Computed values

At the r2SCAN level, an O atom (bonded to 2 Ga and 1 Zn; 2.97 Å from the defect) at an O vacancy (charge 0; the missing O was bonded to 3 Ga; nearest metals Ga at 1.6 Å, Ga at 1.7 Å, Ga at 2.3 Å, Ga at 3.2 Å and Ga at 3.3 Å) in amorphous oxide of Ga and Zn in the atomic ratio 5:1 (remark: such values missed their lab check; a learned potential made the glass; includes a lasting rearrangement of the glass) shows a ¹⁷O QCC (C_Q) of 5.02 MHz and a quadrupolar asymmetry parameter ηQ of 0.53.
According to r2SCAN, an O atom (bonded to 1 In and 2 Ga at 1.89 to 2.03 Å) in amorphous oxide of In and Ga in the atomic ratio 2:1 (quenched sample no. 7, free of defects) (remark: such values missed their lab check; a learned potential made the glass; the sign means little, as η is near 1) has a ¹⁷O QCC (C_Q) of 4.32 MHz and a quadrupolar asymmetry parameter ηQ of 0.92.
According to HSE06 on r2SCAN geometries, an O atom (bonded to 1 In and 3 Zn at 1.95 to 2.12 Å) in In-Ga-Zn oxide (amorphous, 1:4:1 metal atomic ratio) (quenched sample no. 4, free of defects) (remark: such values missed their lab check; a learned potential made the glass) has a ¹⁷O QCC (C_Q) of 2.19 MHz.
According to HSE06 on r2SCAN geometries, an O atom (bonded to 4 Zn; 3.15 Å from the defect) at interstitial H (charge +1; as a hydroxyl; nearest metals Zn at 2.3 Å, Zn at 2.4 Å, Zn at 2.5 Å, Zn at 2.5 Å and Zn at 2.8 Å) in amorphous In-Zn oxide (In:Zn = 1:5) (remark: such values missed their lab check; a learned potential made the glass; the sign means little, as η is near 1) has a ¹⁷O QCC (C_Q) of 2.93 MHz.
At the HSE06 on r2SCAN geometries level, an O atom (bonded to 1 In and 2 Ga; 3.48 Å from the defect) at interstitial H (charge +1; as a hydroxyl; nearest metals Ga at 2.5 Å, Ga at 2.7 Å, Ga at 2.7 Å, In at 2.7 Å and Ga at 3.3 Å) in amorphous In-Ga oxide (In:Ga = 1:2) (remark: such values missed their lab check; a learned potential made the glass) shows a ¹⁷O QCC (C_Q) of 5.43 MHz.
According to HSE06 on r2SCAN geometries, an O atom (bonded to 2 In and 2 Zn; 3.38 Å from the defect) at an O vacancy (charge +2; the missing O was bonded to 1 Ga and 3 Zn; nearest metals Zn at 2.0 Å, Zn at 2.0 Å, Ga at 2.2 Å, Zn at 2.8 Å and Ga at 3.0 Å) in In-Ga-Zn oxide (amorphous, 1:3:6 metal atomic ratio) (remark: such values missed their lab check; a learned potential made the glass; includes a lasting rearrangement of the glass) has a ¹⁷O QCC (C_Q) of 1.38 MHz.
According to LAK on r2SCAN geometries, an O atom (bonded to 3 Ga; 3.39 Å from the defect) at an O vacancy (charge 0; the missing O was bonded to 3 Ga; nearest metals Ga at 1.6 Å, Ga at 1.8 Å, Ga at 2.1 Å, Ga at 3.1 Å and Ga at 3.3 Å) in Ga2O3 (amorphous) (remark: such values missed their lab check; a learned potential made the glass) has a ¹⁷O QCC (C_Q) of 4.76 MHz.
At the HSE06 on r2SCAN geometries level, an O atom (bonded to 3 In and 1 Zn at 2.04 to 2.36 Å) in amorphous In-Zn oxide (In:Zn = 2:1) (defect-free, quenched sample 8) (remark: such values missed their lab check; a learned potential made the glass) shows a ¹⁷O QCC (C_Q) of 3.32 MHz.
According to HSE06 on r2SCAN geometries, an O atom (bonded to 1 In, 2 Ga and 1 Zn at 1.88 to 2.26 Å) in In-Ga-Zn oxide (amorphous, 1:2:1 metal atomic ratio) (quenched sample no. 7, free of defects) (remark: such values missed their lab check; a learned potential made the glass) has a ¹⁷O QCC (C_Q) of 3.37 MHz.
At the r2SCAN level, an O atom (bonded to 3 In and 1 Ga; 2.74 Å from the defect) at interstitial H (charge +1; as a hydroxyl; nearest metals In at 2.5 Å, Ga at 2.6 Å, In at 2.7 Å, In at 2.7 Å and In at 2.7 Å) in In-Ga-Zn oxide (amorphous, 3:1:1 metal atomic ratio) (remark: such values missed their lab check; a learned potential made the glass) shows a ¹⁷O QCC (C_Q) of 2.33 MHz and a quadrupolar asymmetry parameter ηQ of 0.56.
According to HSE06 on r2SCAN geometries, an O atom (bonded to 3 Ga; 3.05 Å from the defect) at an O vacancy holding one H (charge +1; as H on metal; the missing O was bonded to 1 In and 2 Ga; nearest metals Ga at 1.7 Å, In at 2.1 Å, Ga at 2.3 Å, Ga at 3.2 Å and Ga at 3.4 Å) in amorphous In-Ga oxide (In:Ga = 1:5) (remark: such values missed their lab check; a learned potential made the glass) has a ¹⁷O QCC (C_Q) of 5.64 MHz.
According to r2SCAN, an O atom (bonded to 1 In and 3 Zn; 2.62 Å from the defect) at an O vacancy (charge 0; the missing O was bonded to 1 In and 3 Zn; nearest metals Zn at 1.5 Å, Zn at 1.7 Å, Zn at 1.8 Å, In at 2.8 Å and In at 2.9 Å) in amorphous oxide of In and Zn in the atomic ratio 1:2 (remark: such values missed their lab check; a learned potential made the glass) has a ¹⁷O QCC (C_Q) of 3.14 MHz and a quadrupolar asymmetry parameter ηQ of 0.59.
At the HSE06 on r2SCAN geometries level, an O atom (bonded to 2 Ga and 1 Zn; 2.60 Å from the defect) at an O vacancy holding one H (charge +1; as H on metal; the missing O was bonded to 2 Ga and 1 Zn; nearest metals Ga at 1.8 Å, Ga at 1.9 Å, Zn at 2.6 Å, Zn at 2.9 Å and Ga at 3.3 Å) in amorphous oxide of Ga and Zn in the atomic ratio 1:1 (remark: such values missed their lab check; a learned potential made the glass) shows a ¹⁷O QCC (C_Q) of 3.69 MHz.
According to r2SCAN, an O atom (bonded to 2 Ga and 1 Zn; 3.88 Å from the defect) at an O vacancy (charge 0; the missing O was bonded to 2 Ga and 1 Zn; nearest metals Ga at 1.4 Å, Ga at 1.5 Å, Zn at 2.1 Å, Zn at 3.1 Å and Ga at 3.1 Å) in amorphous oxide of Ga and Zn in the atomic ratio 2:1 (remark: such values missed their lab check; a learned potential made the glass) has a ¹⁷O QCC (C_Q) of 4.91 MHz and a quadrupolar asymmetry parameter ηQ of 0.65.
According to r2SCAN, an O atom (bonded to 4 In at 2.10 to 2.23 Å) in amorphous In-Ga oxide (In:Ga = 3:1) (defect-free, quenched sample 8) (remark: such values missed their lab check; a learned potential made the glass) has a ¹⁷O QCC (C_Q) of -2.63 MHz and a quadrupolar asymmetry parameter ηQ of 0.86.
At the r2SCAN level, an O atom (bonded to 3 In at 2.14 to 2.15 Å) in amorphous In2O3 (defect-free, quenched sample 7) (remark: such values missed their lab check; a learned potential made the glass; the sign means little, as η is near 1) shows a ¹⁷O QCC (C_Q) of 3.42 MHz and a quadrupolar asymmetry parameter ηQ of 0.91.
At the r2SCAN level, an O atom (bonded to 1 In, 1 Ga and 1 Zn; 3.92 Å from the defect) at interstitial H (charge +1; as a hydroxyl; nearest metals Ga at 2.4 Å, Zn at 2.6 Å, In at 2.7 Å, Ga at 3.2 Å and Zn at 3.3 Å) in amorphous InGaZnO4 of low density (4.75 g/cm³) (remark: such values missed their lab check; a learned potential made the glass; includes a lasting rearrangement of the glass) shows a ¹⁷O QCC (C_Q) of 5.47 MHz and a quadrupolar asymmetry parameter ηQ of 0.64.
At the LAK on r2SCAN geometries level, an O atom (bonded to 1 In and 3 Zn; 3.33 Å from the defect) at an O vacancy holding one H (charge -1; as H on metal; the missing O was bonded to 1 In, 1 Ga and 1 Zn; nearest metals Ga at 1.8 Å, Zn at 2.5 Å, In at 2.6 Å, Zn at 3.0 Å and In at 3.5 Å) in In-Ga-Zn oxide (amorphous, 4:2:3 metal atomic ratio) (remark: such values missed their lab check; a learned potential made the glass; it may ionize in a larger cell; metals trap two of the electrons, and in HSE06 such forms are almost never as stable as charge +1) shows a ¹⁷O QCC (C_Q) of 1.03 MHz.
At the r2SCAN level, an O atom (bonded to 1 In, 2 Ga and 1 Zn; 4.00 Å from the defect) at an O vacancy holding two H (charge +2; as one H on metal and a hydroxyl; the missing O was bonded to 2 In and 1 Ga; nearest metals In at 2.0 Å, In at 2.1 Å, Ga at 2.8 Å, Ga at 3.0 Å and Ga at 3.4 Å) in In-Ga-Zn oxide (amorphous, 3:2:1 metal atomic ratio) (remark: such values missed their lab check; a learned potential made the glass) shows a ¹⁷O QCC (C_Q) of -3.50 MHz and a quadrupolar asymmetry parameter ηQ of 0.56.
At the r2SCAN level, an O atom (bonded to 4 In; 3.87 Å from the defect) at an O vacancy (charge +2; the missing O was bonded to 2 In, 1 Ga and 1 Zn; nearest metals In at 2.0 Å, Zn at 2.0 Å, In at 2.4 Å, Ga at 2.6 Å and Ga at 3.6 Å) in In-Ga-Zn oxide (amorphous, 2:3:1 metal atomic ratio) (remark: such values missed their lab check; a learned potential made the glass; the sign means little, as η is near 1) shows a ¹⁷O QCC (C_Q) of -1.82 MHz and a quadrupolar asymmetry parameter ηQ of 0.95.
According to r2SCAN, an O atom (bonded to 2 Ga and 2 Zn at 1.88 to 2.08 Å) in amorphous oxide of Ga and Zn in the atomic ratio 1:2 (quenched sample no. 6, free of defects) (remark: such values missed their lab check; a learned potential made the glass) has a ¹⁷O QCC (C_Q) of -2.21 MHz and a quadrupolar asymmetry parameter ηQ of 0.83.
At the r2SCAN level, an O atom (bonded to 2 In and 1 Ga; 2.89 Å from the defect) at interstitial H (charge -1; as H on metal; nearest metals Ga at 1.7 Å, Ga at 2.0 Å, In at 3.1 Å, In at 3.1 Å and In at 3.3 Å) in amorphous oxide of In and Ga in the atomic ratio 1:1 (remark: such values missed their lab check; a learned potential made the glass; usually not the lowest form at this charge) shows a ¹⁷O QCC (C_Q) of 4.78 MHz and a quadrupolar asymmetry parameter ηQ of 0.64.
According to r2SCAN, an O atom (bonded to 2 In and 1 Zn; 2.63 Å from the defect) at an O vacancy holding one H (charge +1; as H on metal; the missing O was bonded to 3 In; nearest metals In at 2.0 Å, In at 2.0 Å, In at 2.2 Å, Zn at 3.3 Å and In at 3.6 Å) in amorphous oxide of In and Zn in the atomic ratio 5:1 (remark: such values missed their lab check; a learned potential made the glass) has a ¹⁷O QCC (C_Q) of 4.50 MHz and a quadrupolar asymmetry parameter ηQ of 0.42.
According to LAK on r2SCAN geometries, an O atom (bonded to 3 In and 1 Zn; 2.71 Å from the defect) at an O vacancy (charge +2; the missing O was bonded to 2 In and 2 Zn; nearest metals In at 2.2 Å, Zn at 2.5 Å, Zn at 2.5 Å, Zn at 2.9 Å and Zn at 3.2 Å) in In-Ga-Zn oxide (amorphous, 5:1:6 metal atomic ratio) (remark: such values missed their lab check; a learned potential made the glass; includes a lasting rearrangement of the glass) has a ¹⁷O QCC (C_Q) of 2.11 MHz.
According to r2SCAN, an O atom (bonded to 4 In; 2.88 Å from the defect) at an O vacancy holding two H (charge 0; as two H on metals; the missing O was bonded to 4 In; nearest metals In at 2.1 Å, In at 2.2 Å, In at 2.3 Å, In at 2.4 Å and Ga at 3.2 Å) in amorphous In-Ga-Zn oxide (In:Ga:Zn = 4:1:1) (remark: such values missed their lab check; a learned potential made the glass) has a ¹⁷O QCC (C_Q) of -2.43 MHz and a quadrupolar asymmetry parameter ηQ of 0.78.
At the r2SCAN level, an O atom (bonded to 1 In, 1 Ga and 2 Zn; 2.65 Å from the defect) at an O vacancy (charge 0; the missing O was bonded to 2 In and 2 Zn; nearest metals Zn at 1.5 Å, In at 1.9 Å, In at 2.0 Å, Zn at 2.9 Å and Zn at 3.5 Å) in In-Ga-Zn oxide (amorphous, 5:1:3 metal atomic ratio) (remark: such values missed their lab check; a learned potential made the glass; the structure isn't a minimum in HSE06) shows a ¹⁷O QCC (C_Q) of 1.74 MHz and a quadrupolar asymmetry parameter ηQ of 0.75.
At the LAK on r2SCAN geometries level, an O atom (bonded to 3 In and 1 Zn; 3.99 Å from the defect) at an O vacancy holding two H (charge 0; as two H on metals; the missing O was bonded to 1 Ga and 3 Zn; nearest metals Zn at 1.9 Å, Zn at 2.0 Å, Zn at 2.5 Å, Ga at 3.2 Å and Zn at 3.3 Å) in amorphous In-Ga-Zn oxide (In:Ga:Zn = 2:1:3) (remark: such values missed their lab check; a learned potential made the glass) shows a ¹⁷O QCC (C_Q) of -2.71 MHz.
At the HSE06 on r2SCAN geometries level, an O atom (bonded to 3 In; 3.69 Å from the defect) at interstitial H (charge -1; as H on metal; nearest metals In at 1.8 Å, In at 2.7 Å, Zn at 2.9 Å, In at 2.9 Å and Zn at 3.5 Å) in amorphous In-Zn oxide (In:Zn = 1:1) (remark: such values missed their lab check; a learned potential made the glass; the structure isn't a minimum in HSE06; usually not the lowest form at this charge) shows a ¹⁷O QCC (C_Q) of 6.00 MHz.
According to r2SCAN, an O atom (bonded to 2 In and 1 Zn; 3.25 Å from the defect) at interstitial H (charge -1; as a hydroxyl; nearest metals Zn at 2.4 Å, Zn at 2.4 Å, Ga at 2.8 Å, In at 2.9 Å and Ga at 3.0 Å) in amorphous In-Ga-Zn oxide (In:Ga:Zn = 2:1:1) (remark: such values missed their lab check; a learned potential made the glass; it may ionize in a larger cell; metals trap two of the electrons, and in HSE06 such forms are almost never as stable as charge +1) has a ¹⁷O QCC (C_Q) of 4.93 MHz and a quadrupolar asymmetry parameter ηQ of 0.35.